First-principles data

We ran optPBE-vdW on SrMg2Ti2O7 (strontium magnesium titanium oxide) (space group Cm) (remark: doubtful) and found that its m_h* (harmonic average over directions) is 2.098 m0.

When N-site O (O_N) in CNP2V4 (space group P-3m1) (1-in-4 replacement) is calculated with TM, the electronic density of states near the Fermi level (within about 0.4 eV) is 0.621 states/eV per atom.

We ran r2SCAN+D3(BJ) on the (001) surface plane of IrGa2O6 (iridium gallium oxide) (space group Pnnm) (12.5 Å thick film) and found that its electronic density of states near the Fermi level (within about 0.2 eV) is 0.460 states/eV per atom.

When a neutral Zr vacancy (VZr) (13-fold site) in intermetallic Zr2Nb (space group P4/nmm) (24 atoms/cell) is calculated with DFT-r2SCAN, the electronic density of states near the Fermi level (within about 0.4 eV) is 1.341 states/eV per atom.

When the (101) intermetallic Sc5Pd4Al surface (space group P4/mmm) (9.7 Å thick film) is calculated with DFT-HSE06 (remark: doubtful: it includes the strain energy of another functional's geometry), the E_surf is 1.6 J m-2.

When a nanosheet of SnPtO4 (tin platinum oxide) is calculated with mBEEF, the valence band maximum below the vacuum level is 7.8 eV.

We ran DFT (LDA) on CoPtNi6 (space group P-6m2) and found that its electronic density of states near the Fermi level (within about 0.4 eV) is 1.525 states/eV per atom, its spin polarization P close to the Fermi level is -63.69 % and its largest on-site spin moment is 1.803 μB.

When P-site Ge (GeP) in ordered In0.25Ga0.75P0.5As0.5 (space group P-4m2) (1-in-8 replacement) is calculated with r2SCAN+SOC, the ΔE_sub is 1.5 eV.

We ran MACE-MPA-0 (machine-learned potential) on Al-site Si (SiAl) in intermetallic Au8Ag3Al2 (space group Cmmm) (1-in-4 replacement) and found that its ΔE_sub is 1.0 eV.

We ran HSEsol on Sb substituting for Sn (next to 4 Ge) in Sn2Si4CGe5 (space group R3) (25% Sb) and found that its electronic density of states near the Fermi level (within about 0.4 eV) is 0.207 states/eV per atom.

When Cd4Se5TeZn2 (space group Cm) is calculated with PET-MAD-S 1.6 (machine-learned potential), the arithmetic mean of the Voigt and Reuss shear moduli is 18.18 GPa, the Hill-averaged Young's modulus is 48.54 GPa, the ν_VRH is 0.335, the polycrystalline longitudinal sound velocity is 3.648 km s⁻¹, the isotropic aggregate V_S is 1.817 km s⁻¹ and the Debye temperature from elastic constants is 200.6 K.

We ran rVV10 on Te-site Sb (SbTe) (next to 3 Ti) in TiMnTe4 (titanium manganese telluride) (space group P-3m1) (1-in-16 replacement) and found that its ΔE_sub is 0.9 eV.

When the (110) intermetallic V4CrMn surface (space group P4/mmm) (4.1 Å thick film) is calculated with DFT-HSE06, the calculated band-gap energy is 0.0 eV.

When neutral Sb on the P site (SbP) in In3PSb2 (space group P-3m1) (24 atoms/cell) is calculated with r2SCAN+SOC, the electronic density of states near the Fermi level (within about 0.4 eV) is 0.454 states/eV per atom.

When a (001) film of MgY2Se3 (about 9 Å thick (on the ordered crystal's own axes), with Sc for the outermost Y) is calculated with PBEsol+U, the work function Φ is 2.5 eV.

We ran r2SCAN+rVV10 on a neutral P vacancy (VP) in MoCoP (molybdenum cobalt phosphide) (space group Pnma) (24 atoms/cell) and found that its electronic density of states near the Fermi level (within about 0.4 eV) is 0.652 states/eV per atom.